DFT results

Compound	Space group	System	Method	Remark	Result
B₄N₂AsP	R3m	(112̄0) facet, 4.5 Å film	PBE	-	density of states within about 0.2 eV of the Fermi level 0.154 states/eV per atom
FeNiB	Fmmm	-	PBEsol	-	density of states within about 0.2 eV of the Fermi level 0.848 states/eV per atom; spin polarisation near the Fermi level -7.64 %; largest spin moment on one atom 1.591 μB
VNiF	R3m	(112̄0) facet, 3.9 Å film	PBE	-	density of states within about 0.2 eV of the Fermi level 1.297 states/eV per atom
RbC8	P6/mmm	(10-10) surface, 8.6 Å film	PBE	-	density of states within about 0.2 eV of the Fermi level 0.469 states/eV per atom
ThCr2Si2-type SrCo2P2	I4/mmm	-	PBE	-	density of states within about 0.2 eV of the Fermi level 0.653 states/eV per atom; spin polarisation near the Fermi level 34.25 %; largest spin moment on one atom 0.356 μB
Nb₄C₂PS	P6̄m2	-	r2SCAN	-	density of states within about 0.2 eV of the Fermi level 0.403 states/eV per atom
ZrSnTe	P4/nmm	(100) facet, 10.3 Å film	PBE	-	density of states within about 0.2 eV of the Fermi level 0.450 states/eV per atom
SrCu₂Sb₂	P4/nmm	-	PBE	-	density of states within about 0.2 eV of the Fermi level 0.299 states/eV per atom
Hf4TiC5	C2/m	(100) surface, 4.6 Å film	PBE	-	density of states within about 0.2 eV of the Fermi level 0.777 states/eV per atom
hcp Ni	-	(0001) facet, 10.0 Å film	PBE	-	density of states within about 0.2 eV of the Fermi level 1.943 states/eV per atom; spin polarisation near the Fermi level -82.58 %; largest spin moment on one atom 0.694 μB
PdCoO₂ delafossite	-	(112̄0) facet, 5.6 Å film	PBEsol	-	density of states within about 0.2 eV of the Fermi level 0.724 states/eV per atom
HfTi₂N₃	P3̄m1	(101̄0) facet, 7.9 Å film	SCAN	doubtful: the average over energy may be far from the value at the Fermi level itself, and can even change the other way	density of states within about 0.2 eV of the Fermi level 0.404 states/eV per atom
CaAg	Cmcm	-	PW91	-	density of states within about 0.2 eV of the Fermi level 0.581 states/eV per atom; mean Fermi velocity 5.326 10⁵ m/s
hexagonal close-packed Lu	-	(112̄0) facet, 5.3 Å film	PBE	-	density of states within about 0.2 eV of the Fermi level 1.911 states/eV per atom
C40 NbSi₂	P6₂22	-	LDA	-	density of states within about 0.2 eV of the Fermi level 0.368 states/eV per atom
Cu	Fm-3m	(111) surface, 4.2 Å film	PBE+D3	-	density of states within about 0.2 eV of the Fermi level 0.344 states/eV per atom
RuPt	P6̄m2	(112̄0) facet, 5.5 Å film	PBEsol	-	density of states within about 0.2 eV of the Fermi level 1.658 states/eV per atom
PtPdSi₂	Pmn2₁	-	RPBE	-	density of states within about 0.2 eV of the Fermi level 0.230 states/eV per atom
LiAg₂Cd	Fm3̄m	-	PBEsol	-	density of states within about 0.2 eV of the Fermi level 0.298 states/eV per atom; mean Fermi velocity 11.90 10⁵ m/s
RuNiGe₂	P2₁	(100) facet, 14.3 Å film	PBEsol	-	density of states within about 0.2 eV of the Fermi level 0.469 states/eV per atom
LaSe	-	(110) film, about 8 Å thick, with Y for the outermost La	PBEsol	-	density of states within about 0.2 eV of the Fermi level 0.595 states/eV per atom
MnFeNi	P3m1	-	PBEsol	-	density of states within about 0.2 eV of the Fermi level 1.292 states/eV per atom; mean Fermi velocity 2.784 10⁵ m/s
LaPt₂GeSi	Pmm2	(010) facet, 10.8 Å film	r2SCAN	-	density of states within about 0.2 eV of the Fermi level 0.400 states/eV per atom
TiNbB2	Amm2	(010) surface, 9.8 Å film	LDA	-	density of states within about 0.2 eV of the Fermi level 0.643 states/eV per atom
WMo	P21/m	(001) surface, 10.4 Å film	PBE	-	density of states within about 0.2 eV of the Fermi level 0.747 states/eV per atom
CoNiSi4	I41/amd	(110) surface, 5.7 Å film	r2SCAN	-	density of states within about 0.2 eV of the Fermi level 0.549 states/eV per atom
Fe2AsI	P4mm	sheet, 4 layers	PBE+rVV10L	-	density of states within about 0.2 eV of the Fermi level 0.589 states/eV per atom; spin polarisation near the Fermi level -2.28 %; largest spin moment on one atom 2.450 μB
NbC	F4̄3m	-	PBE	-	density of states within about 0.2 eV of the Fermi level 0.501 states/eV per atom; mean Fermi velocity 5.296 10⁵ m/s
pyrite PdSe₂	-	(001) facet, 12.7 Å film	PBEsol	-	density of states within about 0.2 eV of the Fermi level 0.464 states/eV per atom
PdNiGaAs	Pmn2₁	(100) facet, 7.0 Å film	r2SCAN	-	density of states within about 0.2 eV of the Fermi level 0.481 states/eV per atom
Hf₅C₂N₃	R3̄m	(100) facet, 5.6 Å film	PBEsol	-	density of states within about 0.2 eV of the Fermi level 0.547 states/eV per atom
Hf₃CN₂	Immm	(010) facet, 4.6 Å film	revPBE	-	density of states within about 0.2 eV of the Fermi level 0.393 states/eV per atom